Simulation summary

## NiO2 (R-3m), sheet, 3 layers
LAK results
direction-averaged hole mass m_h (harmonic mean): 3.162 mₑ

## Cl1 Hg1 Te1 (P1̄, no. 2), 2D form, 1L
rVV10 results
direction-averaged hole mass m_h (harmonic mean): 0.199 mₑ

## LiTlCl4 (C2/m)
DFT-LDA results
remark: doubtful
direction-averaged hole mass m_h (harmonic mean): 2.892 mₑ

## Ag3 S3 Se1 V1 (R3m, no. 160)
DFT-LDA results
direction-averaged hole mass m_h (harmonic mean): 0.608 mₑ

## Li2 Ra1 Se4 Sn1 (I4̄2m, no. 121)
GGA-PBEsol results
direction-averaged hole mass m_h (harmonic mean): 0.725 mₑ
G_H: 16.20 GPa
VRH Young's modulus: 41.91 GPa
C11: 59.84 GPa
C12: 29.28 GPa

## Al2 Mg1 Se4 (R3̄m, no. 166)
rVV10 results
direction-averaged hole mass m_h (harmonic mean): 0.674 mₑ

## Ag2 C2 N2 O1 S1 (Pm, no. 6)
HSE12 results
direction-averaged hole mass m_h (harmonic mean): 0.786 mₑ

## Li2 Nb1 O3 (C2/m, no. 12)
r²SCAN results
direction-averaged hole mass m_h (harmonic mean): 1.951 mₑ

## Ge1 Mg2 O8 Sn2 (C2/m, no. 12)
DFT-LDA results
direction-averaged hole mass m_h (harmonic mean): 2.485 mₑ

## Ca3 Ge1 Si1 Sr1 (Pm, no. 6)
r²SCAN results
direction-averaged hole mass m_h (harmonic mean): 0.468 mₑ
energy of mixing ΔE_mix (reference states: SrCa₃Ge₂ and SrCa₃Si₂, both in space group Pmc21): -0.013 meV per atom

## Cd1 Hg4 Mg3 Se8 (C2, no. 5)
r²SCAN results
direction-averaged hole mass m_h (harmonic mean): 0.570 mₑ

## H1 Te2 V1 (R3m, no. 160), 2D form, 1L
TASK results
direction-averaged hole mass m_h (harmonic mean): 0.348 mₑ

## Ca5 Se6 Sr1 (C2/m, no. 12)
TM results
direction-averaged hole mass m_h (harmonic mean): 0.430 mₑ

## Ca1 Pb1 Se4 Sr2 (P2/m, no. 10)
HSE results
direction-averaged hole mass m_h (harmonic mean): 0.643 mₑ

## Al2 S1 Se2 (P1, no. 1)
GGA-PBEsol results
remark: doubtful: it relaxed to a cell whose proportions differ from the given one's by over 8%
direction-averaged hole mass m_h (harmonic mean): 0.947 mₑ
energy of mixing ΔE_mix (reference states: Al₂S₃ and Al₂Se₃, both in space group Imm2): 4.664 meV per atom

## Cl2 S2 U1 (R3̄m, no. 166)
MGGAC results
direction-averaged hole mass m_h (harmonic mean): 1.935 mₑ

## At3 Sb1 (R3̄, no. 148)
DFT-LDA results
direction-averaged hole mass m_h (harmonic mean): 0.536 mₑ

## S1 Sb1 Sc1 Se2 (Pm, no. 6)
r2SCAN+rVV10 results
direction-averaged hole mass m_h (harmonic mean): 0.592 mₑ
energy of mixing ΔE_mix (reference states: ScSbSe₃ and ScSbS₃, both in space group P21/m): 5.892 meV per atom

## Ag4 Cd2 Ge1 S8 Sn1 (Pm, no. 6)
r²SCAN results
direction-averaged hole mass m_h (harmonic mean): 0.458 mₑ
energy of mixing ΔE_mix (reference states: Ag₂CdGeS₄ and Ag₂CdSnS₄, both in space group Pmn21): 1.876 meV per atom

## Ge1 In1 Te3 (R3̄, no. 148)
r2SCAN+D3(BJ) results
remark: doubtful
direction-averaged hole mass m_h (harmonic mean): 0.546 mₑ

## O10 Pb4 S1 Te1 (Cm, no. 8)
r²SCAN results
direction-averaged hole mass m_h (harmonic mean): 1.726 mₑ
maximum zone-centre phonon frequency ω_max of the modelled cell: 1055 1/cm
energy of mixing ΔE_mix (reference states: Pb₂SO₅ and Pb₂TeO₅, both in space group C2/m): 13.15 meV per atom

## Bi1 Sb1 Se1 Te2 (R3̄m, no. 166), 2D form, 1L
rev-vdW-DF2 results
direction-averaged hole mass m_h (harmonic mean): 0.298 mₑ

## F4 O2 Rb2 Te1 (C2/m, no. 12)
HISS results
remark: doubtful
direction-averaged hole mass m_h (harmonic mean): 5.167 mₑ

## Pb2 S3 Sn2 Te1 (Amm2, no. 38)
rVV10 results
remark: doubtful: the gap is so narrow that the bands may be inverted
direction-averaged hole mass m_h (harmonic mean): 0.127 mₑ

## Ag3 K3 Sb2 (R3̄m, no. 166)
DFT-LDA results
direction-averaged hole mass m_h (harmonic mean): 0.387 mₑ

## Al4 O12 Sc1 Y3 (Pm, no. 6)
rMS-RPBEl results
direction-averaged hole mass m_h (harmonic mean): 1.097 mₑ

## CaPb3Ge2O8 (C2)
GGA-PBEsol results
remark: doubtful
direction-averaged hole mass m_h (harmonic mean): 1.233 mₑ

## Cd3 Mg2 S1 Te4 (R3m, no. 160)
TM results
direction-averaged hole mass m_h (harmonic mean): 0.316 mₑ

## Cl5 Cs2 Hf1 I1 (I4mm, no. 107)
TPSS results
direction-averaged hole mass m_h (harmonic mean): 1.037 mₑ

## Cs2Rb2AgAuP2 (C2)
EV93 results
direction-averaged hole mass m_h (harmonic mean): 1.837 mₑ

## Hg1 In4 P4 S1 (R3m, no. 160)
r²SCAN results
direction-averaged hole mass m_h (harmonic mean): 0.175 mₑ

## Cs2 Pb2 Se4 Sr1 (C2/m, no. 12)
BEEF-vdW results
direction-averaged hole mass m_h (harmonic mean): 1.068 mₑ